Computed values

* underdense amorphous InGaZnO₄ of density 5.53 g/cm³, hydroxyl's O at an O vacancy holding two H (charge +2): LAK ΔSCF on r2SCAN geometries (remark: a learned potential made the glass; some sites include a lasting rearrangement of the glass) 1-standard-deviation spread of the O 1s XPS chemical shift over 8 sites 0.39 eV
* amorphous In-Ga mixed oxide with a molar In-to-Ga ratio of 1:5, hydroxyl's O at interstitial H (charge +1): HSE06 ΔSCF on r2SCAN geometries (remark: a learned potential made the glass; some sites include a lasting rearrangement of the glass) 1-standard-deviation spread of the O 1s XPS chemical shift over 8 sites 0.23 eV
* In-Ga-Zn oxide (amorphous, 3:2:1 metal atomic ratio), O atom (of those within 4 Å) whose 1s level changes most at an O vacancy (charge +2): LAK ΔSCF on r2SCAN geometries (remark: not checked against measurements; a learned potential made the glass; some sites include a lasting rearrangement of the glass) 1-standard-deviation spread of the O 1s XPS chemical shift over 8 sites 0.51 eV
* In-Ga-Zn oxide (amorphous, 1:3:2 metal atomic ratio), O atom (of those within 4 Å) whose 1s level changes most at interstitial H (charge -1): r2SCAN ΔSCF (remark: not checked against measurements; a learned potential made the glass; some sites aren't minima in HSE06; some sites include a lasting rearrangement of the glass; most sites probably have a lower form) 1-standard-deviation spread of the O 1s XPS chemical shift over 20 sites 0.40 eV
* In-Ga-Zn oxide (amorphous, 4:2:3 metal atomic ratio), O atom (of those within 4 Å) whose 1s level changes most at interstitial H (charge -1): r2SCAN ΔSCF (remark: not checked against measurements; a learned potential made the glass; some sites include a lasting rearrangement of the glass; most sites probably have a lower form) 1-standard-deviation spread of the O 1s XPS chemical shift over 23 sites 0.41 eV
* amorphous In-Ga-Zn oxide (In:Ga:Zn = 5:1:6), O atom (of those within 4 Å) whose 1s level changes most at interstitial H (charge -1): HSE06 ΔSCF on r2SCAN geometries (remark: not checked against measurements; a learned potential made the glass; some sites include a lasting rearrangement of the glass; most sites probably have a lower form) 1-standard-deviation spread of the O 1s XPS chemical shift over 16 sites 0.41 eV
* In-Ga-Zn oxide (amorphous, 1:4:1 metal atomic ratio), O atom (of those within 4 Å) whose 1s level changes most at an O vacancy holding one H (charge +1): r2SCAN ΔSCF (remark: not checked against measurements; a learned potential made the glass; some sites include a lasting rearrangement of the glass) 1-standard-deviation spread of the O 1s XPS chemical shift over 6 sites 0.43 eV
* amorphous In-Zn mixed oxide with a molar In-to-Zn ratio of 1:3, hydroxyl's O at interstitial H (charge +1): LAK ΔSCF on r2SCAN geometries (remark: a learned potential made the glass; some sites include a lasting rearrangement of the glass) 1-standard-deviation spread of the O 1s XPS chemical shift over 15 sites 0.34 eV
* In-Ga-Zn oxide (amorphous, 2:1:1 metal atomic ratio), O atom (of those within 4 Å) whose 1s level changes most at an O vacancy (charge +2): LAK ΔSCF on r2SCAN geometries (remark: not checked against measurements; a learned potential made the glass; some sites aren't minima in HSE06; some sites include a lasting rearrangement of the glass) 1-standard-deviation spread of the O 1s XPS chemical shift over 26 sites 0.40 eV
* amorphous In-Zn oxide (In:Zn = 2:1), O atom (of those within 4 Å) whose 1s level changes most at an O vacancy holding one H (charge -1; with two electrons trapped on metals): r2SCAN ΔSCF (remark: not checked against measurements; a learned potential made the glass; most sites may ionize in a larger cell; some sites aren't minima in HSE06; most sites include a lasting rearrangement of the glass; most sites are probably less stable than at charge +1) 1-standard-deviation spread of the O 1s XPS chemical shift over 4 sites 0.37 eV
* amorphous In-Ga oxide (In:Ga = 1:2), hydroxyl's O at interstitial H (charge -1; with two electrons trapped on metals): r2SCAN ΔSCF (remark: a learned potential made the glass; some sites may ionize in a larger cell; most sites include a lasting rearrangement of the glass; most sites are probably less stable than at charge +1) 1-standard-deviation spread of the O 1s XPS chemical shift over 8 sites 0.49 eV
* In-Ga-Zn oxide (amorphous, 1:2:1 metal atomic ratio), O atom (of those within 4 Å) whose 1s level changes most at an O vacancy holding one H (charge -1; with two electrons trapped on metals): HSE06 ΔSCF on r2SCAN geometries (remark: not checked against measurements; a learned potential made the glass; some sites may ionize in a larger cell; some sites aren't minima in HSE06; some sites include a lasting rearrangement of the glass; most sites are probably less stable than at charge +1) 1-standard-deviation spread of the O 1s XPS chemical shift over 12 sites 0.39 eV
* amorphous Ga-Zn mixed oxide with a molar Ga-to-Zn ratio of 1:5, O atom (of those within 4 Å) whose 1s level changes most at an O vacancy holding one H (charge +1): LAK ΔSCF on r2SCAN geometries (remark: not checked against measurements; a learned potential made the glass; some sites include a lasting rearrangement of the glass) 1-standard-deviation spread of the O 1s XPS chemical shift over 6 sites 0.56 eV
* amorphous In-Ga oxide (In:Ga = 3:1), O atom (of those within 4 Å) whose 1s level changes most at an O vacancy holding one H (charge -1; with two electrons trapped on metals): LAK ΔSCF on r2SCAN geometries (remark: not checked against measurements; a learned potential made the glass; most sites may ionize in a larger cell; some sites include a lasting rearrangement of the glass; most sites are probably less stable than at charge +1) 1-standard-deviation spread of the O 1s XPS chemical shift over 9 sites 0.45 eV
* amorphous In-Zn mixed oxide with a molar In-to-Zn ratio of 1:1, O atom (of those within 4 Å) whose 1s level changes most at an O vacancy holding one H (charge -1; with two electrons trapped on metals): r2SCAN ΔSCF (remark: not checked against measurements; a learned potential made the glass; most sites may ionize in a larger cell; some sites aren't minima in HSE06; most sites are probably less stable than at charge +1) 1-standard-deviation spread of the O 1s XPS chemical shift over 5 sites 0.67 eV
* amorphous In-Ga-Zn oxide (In:Ga:Zn = 3:1:2), O atom (of those within 4 Å) whose 1s level changes most at interstitial H (charge -1): HSE06 ΔSCF on r2SCAN geometries (remark: not checked against measurements; a learned potential made the glass; some sites aren't minima in HSE06; some sites include a lasting rearrangement of the glass; most sites probably have a lower form) 1-standard-deviation spread of the O 1s XPS chemical shift over 22 sites 0.33 eV
* amorphous In-Zn mixed oxide with a molar In-to-Zn ratio of 5:1, O atom (of those within 4 Å) whose 1s level changes most at an O vacancy holding one H (charge +1): HSE06 ΔSCF on r2SCAN geometries (remark: not checked against measurements; a learned potential made the glass) 1-standard-deviation spread of the O 1s XPS chemical shift over 6 sites 0.34 eV
* amorphous Ga-Zn mixed oxide with a molar Ga-to-Zn ratio of 5:1, O atom (of those within 4 Å) whose 1s level changes most at interstitial H (charge -1): LAK ΔSCF on r2SCAN geometries (remark: not checked against measurements; a learned potential made the glass; some sites include a lasting rearrangement of the glass; most sites probably have a lower form) 1-standard-deviation spread of the O 1s XPS chemical shift over 8 sites 0.24 eV
* amorphous Ga-Zn mixed oxide with a molar Ga-to-Zn ratio of 1:2, O atom (of those within 4 Å) whose 1s level changes most at an O vacancy holding one H (charge -1; with two electrons trapped on metals): HSE06 ΔSCF on r2SCAN geometries (remark: not checked against measurements; a learned potential made the glass; some sites may ionize in a larger cell; some sites include a lasting rearrangement of the glass; most sites are probably less stable than at charge +1) 1-standard-deviation spread of the O 1s XPS chemical shift over 5 sites 0.44 eV
* am-In₂O₃, O atom (of those within 4 Å) whose 1s level changes most at an O vacancy (charge +2): HSE06 ΔSCF on r2SCAN geometries (remark: not checked against measurements; a learned potential made the glass; some sites aren't minima in HSE06; some sites include a lasting rearrangement of the glass) 1-standard-deviation spread of the O 1s XPS chemical shift over 16 sites 0.44 eV
* amorphous In-Ga-Zn oxide (In:Ga:Zn = 2:1:2), O atom (of those within 4 Å) whose 1s level changes most at an O vacancy holding one H (charge +1): HSE06 ΔSCF on r2SCAN geometries (remark: not checked against measurements; a learned potential made the glass; some sites include a lasting rearrangement of the glass) 1-standard-deviation spread of the O 1s XPS chemical shift over 12 sites 0.38 eV
* amorphous In-Ga-Zn oxide (In:Ga:Zn = 5:1:3), O atom (of those within 4 Å) whose 1s level changes most at an O vacancy holding one H (charge -1; with two electrons trapped on metals): HSE06 ΔSCF on r2SCAN geometries (remark: not checked against measurements; a learned potential made the glass; most sites may ionize in a larger cell; most sites are probably less stable than at charge +1) 1-standard-deviation spread of the O 1s XPS chemical shift over 6 sites 0.49 eV
* In-Ga-Zn oxide (amorphous, 3:1:1 metal atomic ratio), hydroxyl's O at interstitial H (charge -1; with two electrons trapped on metals): HSE06 ΔSCF on r2SCAN geometries (remark: a learned potential made the glass; most sites may ionize in a larger cell; most sites include a lasting rearrangement of the glass; most sites are probably less stable than at charge +1) 1-standard-deviation spread of the O 1s XPS chemical shift over 15 sites 0.39 eV
* In-Ga-Zn oxide (amorphous, 2:3:1 metal atomic ratio), O atom (of those within 4 Å) whose 1s level changes most at an O vacancy holding one H (charge +1): HSE06 ΔSCF on r2SCAN geometries (remark: not checked against measurements; a learned potential made the glass; some sites include a lasting rearrangement of the glass) 1-standard-deviation spread of the O 1s XPS chemical shift over 6 sites 0.37 eV